## NbW3S7Se (P3m1)
optB88-vdW results
DOS near E_F (about ±0.4 eV): 0.210 states/eV per atom

## A15 Mo3Si (Pm-3n), neutral Si vacancy, 32-atom cell
DFT (r2SCAN) results
DOS near E_F (about ±0.4 eV): 0.458 states/eV per atom

## Ga3AsSb2 (P3m1), S atom occupying a Sb lattice site (site 2 of 2), sublattice concentration 1/8
DFT (PBE) results
DOS near E_F (about ±0.4 eV): 0.123 states/eV per atom

## Ac (Fm-3m)
r²SCAN+rVV10 results
DOS near E_F (about ±0.4 eV): 1.576 states/eV per atom

## WTaS4 (P-6m2), neutral S vacancy (next to 3 W), 24-atom supercell
DFT (PBE) results
DOS near E_F (about ±0.4 eV): 0.384 states/eV per atom

## Fe2CdSr3O6 (C2/m)
revPBE results
DOS near E_F (about ±0.4 eV): 0.309 states/eV per atom
spin polarization around the Fermi energy: -52.81 %
largest local spin magnetic moment μ_spin: 2.806 μ_B

## MoTiSi4 (P2/c)
DFT (PBEsol) results
DOS near E_F (about ±0.4 eV): 0.400 states/eV per atom

## Ga2AlN2P (P3m1)
DFT-LDA results
DOS near E_F (about ±0.4 eV): 0.065 states/eV per atom

## Ni2HfSi2 (I4/mmm), neutral Hf-on-Ni antisite, 25-atom supercell
DFT (PBEsol) results
DOS near E_F (about ±0.4 eV): 0.448 states/eV per atom

## PtSnSSe3 (P3m1), Sb atom occupying a Se lattice site (site 1 of 3), sublattice concentration 1/12
PBE+rVV10L results
DOS near E_F (about ±0.4 eV): 0.293 states/eV per atom

## VCrO3 (R3c), neutral vanadium vacancy, 40-atom supercell
DFT (PBEsol) results
DOS near E_F (about ±0.4 eV): 0.447 states/eV per atom
spin polarization around the Fermi energy: -68.18 %
total spin moment m_s of the cell: 13 μ_B
largest local spin magnetic moment μ_spin: 2.103 μ_B

## hexagonal MoP, S atom occupying a P lattice site, 25% S doping
DFT-LDA results
DOS near E_F (about ±0.4 eV): 0.372 states/eV per atom

## Bi2Cs (Fd-3m), Cd atom occupying a Bi lattice site, sublattice concentration 1/16
DFT-LDA results
DOS near E_F (about ±0.4 eV): 0.438 states/eV per atom

## PtSTe (P-3m1)
r²SCAN+D3(BJ)-ATM results
DOS near E_F (about ±0.4 eV): 0.393 states/eV per atom

## Rb2Cd8As3P3 (P2/m)
DFT (PBEsol) results
remark: doubtful
DOS near E_F (about ±0.4 eV): 0.066 states/eV per atom

## Sn4Au (C2/c), neutral Au vacancy, 30-atom supercell
DFT (PBEsol) results
DOS near E_F (about ±0.4 eV): 0.433 states/eV per atom

## BiReO4 (Cmcm), neutral O vacancy (site 1 of 3), 24-atom supercell
DFT-LDA results
remark: doubtful
DOS near E_F (about ±0.4 eV): 0.269 states/eV per atom

## AgTe2Se (I4/mmm)
DFT (r2SCAN) results
DOS near E_F (about ±0.4 eV): 0.392 states/eV per atom

## cubic RuCaO3
PW91 results
DOS near E_F (about ±0.4 eV): 0.629 states/eV per atom

## B2 RuSc
DFT (PBEsol) results
DOS near E_F (about ±0.4 eV): 0.855 states/eV per atom

## Nb2CS2, In substituting for Nb in a sheet, 1 in 14
DFT (PBE) results
DOS near E_F (about ±0.4 eV): 0.245 states/eV per atom

## PbCdTi2 (I4/mmm)
DFT (PBE) results
DOS near E_F (about ±0.4 eV): 0.926 states/eV per atom

## hexagonal CuS, As atom occupying a S lattice site (4-fold site), 5.56% As doping
DFT (r2SCAN) results
DOS near E_F (about ±0.4 eV): 0.313 states/eV per atom

## Hf5C2N3 (C2/m), S atom occupying a N lattice site (site 2 of 2), sublattice concentration 1/9
DFT (PBE) results
DOS near E_F (about ±0.4 eV): 0.245 states/eV per atom

## NdMn6Si5Ge (P6mm)
DFT (PBE) results
remark: doubtful
DOS near E_F (about ±0.4 eV): 1.110 states/eV per atom

## MoWTe4 (P2_1/m), neutral O at an interstitial site, 24-atom supercell
DFT (PBEsol) results
DOS near E_F (about ±0.4 eV): 0.414 states/eV per atom

## Sn5Si2Ge (I-42m)
DFT (PBE) results
DOS near E_F (about ±0.4 eV): 0.051 states/eV per atom

## SnSeTe, ultrathin sheet
DFT (r2SCAN) results
DOS near E_F (about ±0.4 eV): 0.280 states/eV per atom

## Sb (C2/m), substitutional Ge atom, 3.12% Ge doping, +0.75% biaxial strain in the (11-20) plane
DFT (PBE) results
remark: doubtful
DOS near E_F (about ±0.4 eV): 0.250 states/eV per atom

## W2MoCrC4 (Pmm2), Re substituting for W (site 1 of 2), 25% Re
DFT (r2SCAN) results
DOS near E_F (about ±0.4 eV): 0.196 states/eV per atom

## WSiC2 (P6_3mc), neutral Si-on-C antisite (3-fold site), 32-atom supercell
DFT (PBE) results
DOS near E_F (about ±0.4 eV): 0.409 states/eV per atom

## ZrHfN2 (P2/m)
DFT (r2SCAN) results
DOS near E_F (about ±0.4 eV): 0.291 states/eV per atom